First-principles data

According to ωB97X-D3(BJ), the transition state of the gas-phase reaction MoH2Cp2 + SiH(OSiH3)3 → MoH(Si(OSiH3)3)Cp2 + H2 (singlet path; second reactant: a molecular model of a hydride; surface modeled: silica) has a Mo···H separation in the bond undergoing cleavage of 2.43 Å, a Mayer bond order of the breaking Mo–H bond of 0.15, a H···Si separation in the bond undergoing cleavage of 2.67 Å, a Mayer bond order of the breaking H–Si bond of 0.00, a distance between the Mo and Si atoms of the bond being made of 2.45 Å and a Mayer bond index for the forming Mo-Si bond of 0.89.
According to DD-r²SCAN, a H interstitial defect in 3C-GaP (net spin 0 μB at charge +1 and 1 μB at charge 0, in a metastable form at charge +1) (remark: one charge is never the lowest (negative U); such values missed their lab check) has a free-to-bound emission linewidth at 0 K (electron capture in charge state +1) of 0.19 eV and a 0 K emission peak width (FWHM) for capture of a VBM hole by the 0 charge state of 0.19 eV.
According to HSE06 hybrid DFT, Tc on Si's site in beta-Si3N4 (P63/m) (charge +1, spin 1, about Cs symmetry, nucleus: Si with 4 N at 1.72 to 1.76 Å, 3.23 Å from the atom with the most spin, mean of 2 alike) (remark: the isotropic part lacks core polarization) has a Si-29 contact hyperfine constant of -9.65 MHz and an anisotropic ²⁹Si hyperfine constant b (A∥ = a + 2b) of -1.20 MHz.
At the r²SCAN+rVV10 level, the reaction B(C2H5)2* → BC2H5* + H* + C2H4(g) (β-hydride elimination; the group's β H atom goes to a surface Ge atom that is three or more bonds from its site) at the two atoms of one dimer (Ge-B(C2H5)2 and Ge-H) on otherwise clean Ge(001)-2×1 (2.56 nm² cell) (remark: its electronic state is in doubt; the saddle covers only part of the step) shows a zero-point correction to the activation barrier of -0.20 eV.
At the r²SCAN ΔSCF on r²SCAN+rVV10 geometries level, a Xe atom (bonded to 2 F) of intact adsorbed XeF2 on pristine GaN(10-10) (coverage 1.01 per nm²) (remark: not checked against measurements; at best metastable, as a reacted form is lower; less sure, as electrons probably drifted into a level that the hole pulls down) shows a Xe 3d5/2 core-level shift with respect to Xe bound to 2 F atoms in gaseous XeF2 of -3.88 eV and a Xe 3d5/2 BE shift due to final-state effects, referenced to Xe with 2 bonded F neighbors in XeF2 vapor of -3.99 eV.
At the rev-vdW-DF2//r²SCAN+rVV10 level, rhodium (100) surface, bare before adsorption, with 10.5 × 10¹⁴ I atoms/cm² adsorbed (1.15 nm² cell) (remark: a rebuilt layer, which a real surface needn't reach; r2SCAN+rVV10 missed its lab check on level shifts; r2SCAN+rVV10's magnetism here may be an artefact) shows a work function (WF) of 5.63 eV and a work function change relative to the unmodified surface of 0.25 eV.
According to optB88-vdW//rev-vdW-DF2, the elementary step HCHO* → HCO* + H* on the Ru(0001) surface precovered by 3.1 Me-amd nm⁻² (1.59 nm² cell, Me-amd: N,N'-dimethylacetamidinate) (remark: the same calculation in rev-vdW-DF2 missed its lab check on clean surfaces' barriers; the clean surface's cell may differ in width) has a ΔEa,app (covered − clean), with gas-phase reference states of 0.11 eV.
According to rev-vdW-DF2, the reaction SiH3CH3* → CH3* + SiH3* on Si-terminated NiSi2(111) precovered with 15.6 Ni per nm² (1.15 nm² cell) (remark: this method missed its lab check on clean surfaces' barriers) has an activation barrier relative to the adsorbed reactant of 0.78 eV, an ETS − E(separately adsorbed products) of 0.53 eV and an ETS relative to the gas-phase reactant of -0.83 eV.
According to r²SCAN+rVV10, an ordered monolayer of NbOI2-type NbOClBr with alternating Cl and Br bridges whose metals pair up across Cl (uniform polarization reversal at fixed lattice) (remark: not checked against measurements) has a ferroelectric switching barrier of 18.31 meV per 8-atom cell.
According to ωB97X-D3(BJ), the protonolysis reaction HfFI3(g) + HI(g) → HfI4(g) + HF(g) has an activation entropy at 298 K and 1 bar relative to the separated reactants on the singlet surface of -148.9 J/(mol K) and a ΔZPVE from the separated reactants to the singlet TS of -1.0 kJ mol⁻¹.
According to HSE06 hybrid DFT, C substituting for N paired with Mg substituting for Al in wurtzite AlN (charge +1, spin 1/2, about C1 symmetry, nucleus: Al with 3 N at 1.86 to 1.88 Å and 1 C at 1.93 Å, 1.93 Å from the atom with the most spin) (remark: this charge is never the stable one) has a ²⁷Al quadrupolar coupling constant of 5.61 MHz, an asymmetry parameter η of 0.25, a net unpaired spin inside the atomic Voronoi polyhedron of 0.006 electrons, an atomic s spin population ρs (PAW sphere) of -0.003 electrons, a site-projected net spin of p character (PAW sphere) of -0.004 electrons and a Nd↑ − Nd↓ in the atom's PAW sphere of 0.004 electrons.
According to RPBE//r²SCAN+rVV10, the etch step *Ru + *F → RuF(g) (the Ru is an adatom, and takes F from the terrace) on RuAl(110) with 1.0 F per nm² on its terrace (1.00 nm² cell) (remark: not checked against measurements; its electronic state is in doubt; r2SCAN+rVV10's magnetism here may be an artefact) has a surface reaction energy before product desorption of -0.54 eV.